PBEsol0 predicts that Na₂SnGeCl₆ (R3) (-1.5% axial strain in the [11̄00] direction) has a calculated bandgap of 5.23 eV.
PBEsol predicts that AuAg₃ (Fmmm) has a calculated bandgap of 0.00 eV.
r2SCAN gives In₂GaAlO₆ (P6̄m2) an a-axis lattice constant of 3.293 Å, a c-axis lattice parameter of 11.97 Å, a ρ of 6.237 g/cm^3, a mean nearest-neighbor separation of 1.962 Å, a shortest O–neighbor distance in the first coordination shell of 1.867 Å and a largest O–ligand distance in the first coordination shell of 2.183 Å.
r2SCAN predicts that SrCuO2 (Cmcm) (at 7.5 GPa) has a N(E) within ~0.2 eV of EF of 0.164 states/eV per atom.
HSE06 gives KLi6BiO6 (R-3m) a calculated min. direct gap of 3.328 eV.
PBEsol predicts that CaS₂ (I4/mcm) has an elastic stiffness constant C13 of 26.12 GPa, an elastic stiffness constant C33 of 107.3 GPa, an elastic stiffness constant C44 of 34.88 GPa, a νH of 0.241, a polycrystalline longitudinal elastic wave velocity vl of 6.283 km/s and a vt (polycrystal) of 3.669 km/s.
PBEsol gives CsC4N3 (P-1) a vt (polycrystal) of 1.024 km/s and a Debye characteristic temperature from elastic data of 119.7 K.
AM05+SOC predicts that Mo₂ZrS₃Te₃ (P3m1) (in the unit cell of Hf₂ZrS₃Te₃) has a net magnetic moment μ of 0.00 Bohr magnetons per atom.
PET-OMat-S (machine-learned potential) predicts that Zr2InN (P63/mmc) (+1.5% uniaxial strain along [0001]) has a volume per atom of 17.8 A^3/atom.
HSE06 gives Sc₂GaN₃ (C2/m) a formation enthalpy of -1.39 eV atom⁻¹.
WC gives In₂AlGaS₄ (C2) (remark: doubtful: it includes the strain energy of another functional's geometry) a formation enthalpy of -0.67 eV atom⁻¹.
PBEsol predicts that Zr₄GaSi (I422) has an elastic stiffness constant C33 of 215.0 GPa, an elastic stiffness constant C44 of 100.3 GPa, a directionally averaged bare plasma frequency of 4.011 eV, an unscreened plasma energy in the basal plane of 3.601 eV, a c-axis unscreened plasma energy of 4.726 eV and a direction-averaged ρλ of 12.79 10⁻¹⁶ Ω m².